Calculated properties

Crystal  Space group  Case  Functional  Remark  Result
α-SiO₂ (cristobalite) (101) with 4.9 surface Si-H per nm²  -  etch step (*O)3SiH + HF(g) + H2O(g) → (*O)2SiHF + *OH + H2O(g) (HF breaking the Si-O back bond, with H2O as the proton's relay), cell area 1.63 nm²  transition-state theory on RPBE//r2SCAN+rVV10  r2SCAN+rVV10 missed its lab check on barriers  base-10 logarithm of the first-order rate constant in s⁻¹ for reaction of the adsorbed reactant at 25 °C -7.7
amorphous In-Ga oxide (In:Ga = 2:1)  -  O atom (bonded to 3 In; to 2 In and 1 Ga without the defect; 3.82 Å from the defect) at an O vacancy holding one H (charge -1; as H on metal; the missing O was bonded to 2 In and 2 Ga; nearest metals In at 1.6 Å, In at 2.0 Å, Ga at 2.2 Å, Ga at 3.0 Å and Ga at 3.3 Å)  HSE06 on r2SCAN geometries  such values missed their lab check; a learned potential made the glass; it may ionize in a larger cell; metals trap two of the electrons, and in HSE06 such forms are almost never as stable as charge +1; includes a lasting rearrangement of the glass  ¹⁷O NMR quadrupolar coupling parameter C_Q -3.00 MHz
hexagonal La₂O₃  -  Co_La center, charge 0, spin 2, about Cs symmetry, nucleus: Co with 4 O at 1.83 to 1.95 Å, part of the defect and with the most spin  r2SCAN on HSE06 geometries  -  N↑ − N↓ in the atom's Voronoi cell 2.979 electrons
surface reaction CCHCHCC_ads → CHCHC_ads + C2_ads at the Si/Ti-terminated (0001) surface of Ti₅Si₃  -  -  harmonic transition-state theory on RPBE//rev-vdW-DF2  the program warned about an electronic state; an adsorbed atom has sunk below the surface  lg(k_rev/s⁻¹) at 300 °C, site-normalised, unit coverages -12.8
SiH3N(CH3)2 adsorbed on Si-terminated MnP-type RhSi(011) (axes b < a < c) precovered with 3.8 CH2CHCH2 per nm²  -  supercell area of 1.58 nm²  rev-vdW-DF2  this method missed its lab check on clean surfaces; the layer rearranges into a higher form than its reference, and a lower one may exist; an adsorbed state may be short-lived; it may split as it lands; the layer has a lower arrangement that the search missed  ΔE_ads (negative for stable adsorption) -0.66 eV; E_ads − E_ads(clean surface), positive if weaker 1.10 eV
reaction Ni(acac)2* → Ni(acac)* + acac* on Al-terminated NiAl(100)  -  acac: acetylacetonate  RPBE//rev-vdW-DF2  this method puts whole depositions too far uphill  Δ_rE for separately adsorbed species -0.91 eV
gaseous Ga(C5Me5)  -  name: (pentamethylcyclopentadienyl)gallium  binary-encounter-Bethe (BEB) theory on G0W0 levels//ωB97X-D3(BJ)  not checked against measurements  electron energy at the ionization cross section maximum 70 eV
gas-phase reaction Hf(N(CH3)2)3Cp + SiH(NH2)3 → HfH(N(CH3)2)3 + Si(NH2)3(cyclo[CHCHCHCHCH])  -  second reactant: a molecular model of a hydride on nitride; surface modeled: silicon nitride  ωB97X-D3(BJ)  another of the model's groups binds in the highest saddle, which may lie too low  Δ‡S at 298 K and 1 bar (singlet PES, referenced to separated reactants) -219.2 J/(mol K); ΔZPE‡ (singlet, relative to separated reactants) 8.0 kJ/mol
2H-WSe₂  -  Cl_Se-N_Se associate, 2H polytype, at the measured lattice, charge 0, C3v symmetry, local vibrational mode: the highest of 3, 2-fold degenerate  r2SCAN  -  ν_harm(¹⁵N) − ν_harm(¹⁴N) for isotopic substitution of the defect N -20.0 cm⁻¹
(0001) surface of β-Si₃N₄ terminated by OH (6.0 nm⁻²) and NH (6.0 nm⁻²)  -  etch step (*N)2(*NH)SiF + HF(g) → (*N)2SiF2···*NH2 (HF adding across the Si-N back bond (to *NH)), cell area 1.50 nm²  transition-state theory on HSE06-D3(BJ)//r2SCAN+rVV10  r2SCAN+rVV10 missed its lab check on barriers; the surface is metastable, as it has a lower form  base-10 logarithm of the first-order rate constant in s⁻¹ for reaction of the adsorbed reactant at 25 °C -12.0; base-10 logarithm of the first-order rate constant in s⁻¹ for reaction of the adsorbed reactant at 250 °C -1.6; base-10 logarithm of the first-order rate constant in s⁻¹ for reaction of the adsorbed reactant at 600 °C 3.9
amorphous In-Zn oxide (In:Zn = 5:1)  -  O atom (bonded to 3 In and 1 Zn; 2.87 Å from the defect) at an O vacancy holding one H (charge -1; as H on metal; the missing O was bonded to 3 In; nearest metals In at 1.8 Å, In at 2.1 Å, In at 2.4 Å, In at 3.4 Å and In at 3.6 Å)  LAK on r2SCAN geometries  such values missed their lab check; a learned potential made the glass; it may ionize in a larger cell; metals trap two of the electrons, and in HSE06 such forms are almost never as stable as charge +1; the sign means little, as η is near 1  ¹⁷O NMR quadrupolar coupling parameter C_Q -3.23 MHz
perovskite SrHfO₃ with 1 Bi and 1 K for Sr per 8 formula units  -  lowest-energy ordering sampled, stress-free Pm structure, pseudocubic axes labeled so that a ≤ b ≤ c  PBEsol on r2SCAN+rVV10 geometries  this method missed its lab check  optical dielectric constant along the a axis 4.65; optical dielectric constant along the b axis 4.64; c-axis electronic dielectric constant 4.63
fluorinated wurtzite ZnO(101̄0) slab, 11.9 F per nm²  -  C atom (bonded to H and 2 C; one of 5 alike) of intact adsorbed aniline, 0.75 nm⁻² coverage  r2SCAN ΔSCF on r2SCAN+rVV10 geometries  not checked against measurements; the surface is metastable, as it has a lower form; a bond of the surface opens  core-level C 1s binding-energy shift relative to C bonded to H and 2 C in gaseous aniline, a mean over 5 such atoms 0.88 eV; initial-state part of the C 1s shift (relative to C bonded to H and 2 C in gaseous aniline, a mean over 5 such atoms) 1.75 eV; final-state (screening) part of the C 1s shift (relative to C bonded to H and 2 C in gaseous aniline, a mean over 5 such atoms) -0.87 eV
freestanding AlN thin film with (0001) orientation and 7 cation layers derived from the wurtzite structure (P63mc)  -  2×2 supercell, 3 × (OH⁻ on the +P face, H⁺ on the −P face), 1 Lu_Al per 33 Å² cell in the outermost +P cation layer  PBEsol on r2SCAN+rVV10 geometries  the same calculation in r2SCAN+rVV10 missed its lab check; includes a lasting rearrangement of the host  ΔE_seg(Lu) relative to the middle of the film, < 0 if favorable -2.729 eV per Lu
Si2CN4  Aea2  W on C's site  HSE06  -  shortest W–N bond length, q = +2 1.73 Å; off-centre displacement of the W atom at charge +2 1.21 Å; shortest W–N bond length, q = +1 1.74 Å; off-centre displacement of the W atom at charge +1 1.23 Å; shortest W–N bond length, q = 0 1.77 Å; off-centre displacement of the W atom at charge 0 1.23 Å
gas-phase reaction of Ti(CH₃CH(CH₃)O)4 with SiH₄ to form Ti(CH₃CH(CH₃)O)3(SiH₃) and CH₃CH(CH₃)OH  -  -  transition-state theory with Eckart tunneling on r2SCAN-D4//ωB97X-D3(BJ)  not checked against measurements  log₁₀ of the rate coefficient in cm³ molecule⁻¹ s⁻¹ at 100 °C in the high-pressure limit -33.9; log₁₀ of the rate coefficient in cm³ molecule⁻¹ s⁻¹ at 200 °C in the high-pressure limit -29.5; log₁₀ of the rate coefficient in cm³ molecule⁻¹ s⁻¹ at 300 °C in the high-pressure limit -26.6; log₁₀ of the rate coefficient in cm³ molecule⁻¹ s⁻¹ at 400 °C in the high-pressure limit -24.6
Y_Hf in an amorphous-HfO₂ stack between TiN(001) electrodes carrying 5.2×10¹⁴ additional O per cm²  -  2.8 Å from the outermost atomic plane of the electrode at interface 1, coordinated by 1 N and 7 O, 8.6×10¹³ cm⁻²  HSE06  one site in one model  electron transfer to the electrode from the defect (QTAIM/Bader), number of electrons -0.34; Bader charge of the Y atom 2.27 e
CH3CHI adsorbed on Ru(0001) precovered with 2.0 CH2CHCHCH2 per nm²  -  1.02 nm² cell  optB88-vdW//rev-vdW-DF2  the same calculation in rev-vdW-DF2 missed its lab check on clean surfaces; an adsorbed state may be short-lived  E_f [CH₄(g)/HI(g)/H₂(g) reference] 1.91 eV; E_ads − E_ads(clean surface), positive if weaker -0.09 eV
initially bare rutile SnO2(110), after replacing 7.0 O per nm² by S  -  reaction O(surface) + 1/2 S2(g) → S(surface) + 1/2 O2(g), 1.29 nm² cell  RPBE//r2SCAN+rVV10  not checked against measurements; sensitive to the slab's thickness  mean energy of reaction for building up this coverage from zero 1.34 eV
wurtzite AlN  P6₃mc  S_N-V_Al associate, spin-polarized, total moment 1 μB at charge state -1 and 0 μB at charge state -2  HSE06  -  configuration-coordinate difference ΔQ between the q = -1 and q = -2 equilibrium geometries 1.24 amu^½ Å; peak atomic displacement for the -1/-2 charge-state pair 0.12 Å
amorphous oxide of In and Zn in the atomic ratio 2:1  -  O atom (bonded to 2 In and 2 Zn; 2.89 Å from the defect) at an O vacancy holding one H (charge -1; as H on metal; the missing O was bonded to 2 In and 1 Zn; nearest metals In at 1.4 Å, In at 2.0 Å, Zn at 3.1 Å, Zn at 3.2 Å and In at 3.7 Å)  r2SCAN  not checked against measurements; a learned potential made the glass; metals trap two of the electrons, and in HSE06 such forms are almost never as stable as charge +1; includes a lasting rearrangement of the glass; without the cell's charged background, about 0.2 eV higher per unit of positive charge; with the core hole its sign may differ  initial-state contribution to the O 1s binding energy shift from the average over O atoms in the defect-free film -0.35 eV; O 1s binding energy shift in the initial-state approximation, relative to the same atom without the defect -0.16 eV
wurtzite GaN  P63mc  In on Ga's site next to Li on Ga's site, charge 0, spin 1, about C1 symmetry, nucleus: Ga with 4 N at 1.92 to 1.95 Å, 1.95 Å from the atom with the most spin  HSE06  the isotropic part lacks core polarization  ⁶⁹Ga principal hyperfine coupling constant (smallest in magnitude) -50.9 MHz; ⁶⁹Ga A-tensor eigenvalue of intermediate magnitude -53.0 MHz; ⁶⁹Ga principal hyperfine coupling constant (largest in magnitude) -53.8 MHz
O transport along the Σ5 (001) twist grain boundary in fcc Cu  -  -  PBEsol  the same calculation in r2SCAN missed its lab check  ΔE_seg (reference: most stable solute site in bulk Cu, negative = segregation favored) -0.89 eV
HfO₂  Pca2₁  Ti_Hf center, charge +1, spin 1/2, about C1 symmetry, nucleus: Ti with 7 O at 1.89 to 2.26 Å, part of the defect, 2.14 Å from the atom with the most spin  HSE06  transition-metal guests' couplings missed their lab check; a lower, rearranged state exists; the electron may be partly the host's own; the orbital term is left out, and may be large  ⁴⁷Ti anisotropic hyperfine coupling b (A∥ = a + 2b) -0.27 MHz
non-crystalline LaAlO₃  -  one H2O molecule  r2SCAN+rVV10  not checked against measurements; a learned potential made the glass; for the intact gas, which may also react with the glass; may be too low, as a cell with no path isn't counted; in some cells the gas reacts beyond the saddle, or one of the path's saddles is unconfirmed, so the barrier may be too low, or a lower path may be missing  barrier to permeation (highest point of the easiest path through the glass, relative to the free gas, median from one cell) 1.53 eV; barrier to permeation with zero-point energy (highest point of the easiest path through the glass, relative to the free gas, median from one cell) 1.63 eV; barrier to diffusion (highest point of the easiest path through the glass, relative to the lowest site, median from one cell) 2.66 eV; barrier to diffusion with zero-point energy (highest point of the easiest path through the glass, relative to the lowest site, median from one cell) 2.66 eV
4H-SiC  -  Sc_Si-V_C associate, hk configuration, C(h) and Si(k) sites, total magnetic moment 1 μ_B for q = 0 and 0 μ_B for q = -1  r2SCAN  the spin is unsure  configuration-coordinate difference ΔQ between the q = 0 and q = -1 equilibrium geometries 1.14 amu^½ Å; peak atomic displacement for the 0/-1 charge-state pair 0.10 Å
[Ce(C₆H₆O₇)(H₂O)₆]⁺ dissolved in water  -  capped square antiprismatic, doublet, ligand bound by 1 alcohol OH and 2 carboxyl O, protonated at carboxyl O and coordinated alcohol O; ligand, in any protonation state: citrate  B3LYP-D4/C-PCM with 12 explicit outer waters  -  average bond distance between Ce and the carboxyl O of the ligand 2.463 Å; average Ce–alcohol OH distance 2.688 Å; d_avg(Ce–OH₂) 2.631 Å; no. of H-bonds donated to outer H₂O 10; number of hydrogen bonds accepted from outer-sphere water molecules 6
sinoite (Si₂N₂O)  -  Sc_Si center, charge +1, spin 1, about C1 symmetry, nucleus: Si with 1 O at 1.61 Å and 3 N at 1.71 to 1.75 Å, 1.75 Å from the atom with the most spin  DD-PBE0 on HSE06 geometries  the isotropic part lacks core polarization  isotropic hyperfine interaction with the ²⁹Si nucleus 14.5 MHz; anisotropic HF interaction constant b for ²⁹Si (defined by A∥ = a + 2b) -0.20 MHz
reaction Ir(CH2CHCHCH2)(Cp)* + H* → Ir(CH2CHCHCH2)* + CpH* on Ir(100)  -  -  harmonic transition-state theory on rev-vdW-DF2  this method missed its lab check on barriers; the path may rise further; only an estimate, as no saddle converged  log10 k_fwd (s⁻¹ per site, unit coverages) at 200 °C 4.1; log10 k_fwd (s⁻¹ per site, unit coverages) at 300 °C 5.6; log10 k_fwd (s⁻¹ per site, unit coverages) at 400 °C 6.6; lg(k_rev/s⁻¹) at 300 °C, site-normalised, unit coverages -24.1
cleavage of fluorine from surface-bound PF₃, with PF₂ and F both staying adsorbed, on Mo₅Si₃(110) terminated by silicon  -  -  harmonic transition-state theory on r2SCAN+rVV10//rev-vdW-DF2  the same calculation in rev-vdW-DF2 missed its lab check on barriers  log10 of the rate constant of the forward reaction in s⁻¹ at 200 °C 2.8; log10 of the rate constant of the forward reaction in s⁻¹ at 300 °C 4.5; log10 of the rate constant of the forward reaction in s⁻¹ at 400 °C 5.7; lg(k_rev/s⁻¹) at 300 °C, site-normalised, unit coverages -4.6; log10 of the reactive sticking coefficient at 300 °C -0.2
gas-phase dissociative electron attachment e⁻ + Co(vtms)(CO)(NO) → Co(vtms)(CO)⁻ + NO  -  vtms: vinyltrimethylsilane  PBE0-D3(BJ)//ωB97X-D3(BJ)  not checked against measurements; a ground state's spin is unsure  thermodynamic threshold energy at 0 K 1.14 eV
substitutional Sc (for Al) at the Al₃Sc/wurtzite-AlN (111)/(0001̄) coincidence interface, AlN N-terminated  -  antisite areal density 1/1.16 nm⁻², 4:13 coincidence-site supercell, twisted by 13.9°, with 3.2% and 3.2% strain on AlN  PBEsol  not checked against measurements; an idealized interface, with no sites tried inside the AlN  energy of the solute at its most stable segregation site minus that on a substitutional site in bulk Al₃Sc -1.44 eV